We ran r2SCAN meta-GGA on ZnS2O7 [P-1] and found that its electron Fröhlich coupling constant is 2.98, its E_b (electron polaron) is 165 meV, its electron effective mass including polaronic renormalisation is 1.0 m0 and its average LO phonon energy is 53 meV. We ran r2SCAN meta-GGA on LiZnPO4·H2O [Pna21] and found that its electron Fröhlich coupling constant is 2.49, its E_b (electron polaron) is 169 meV, its electron effective mass including polaronic renormalisation is 0.88 m0, its dimensionless Fröhlich hole–phonon coupling constant is 9.92 and its average LO phonon energy is 66 meV. When NaHoGeO4 [Pnma] is calculated with r2SCAN meta-GGA, the electron Fröhlich coupling constant is 2.04, the E_b (electron polaron) is 132 meV, the electron effective mass including polaronic renormalisation is 0.64 m0, the dimensionless Fröhlich hole–phonon coupling constant is 6.25 and the average LO phonon energy is 63 meV. When BaMg2Al2N4 [Cm] is calculated with r2SCAN meta-GGA, the electron Fröhlich coupling constant is 1.82, the E_b (electron polaron) is 116 meV, the electron effective mass including polaronic renormalisation is 1.1 m0, the dimensionless Fröhlich hole–phonon coupling constant is 2.30, the polaron binding energy E_p (holes) is 146 meV and the hole effective mass including the polaron correction is 2.2 m0.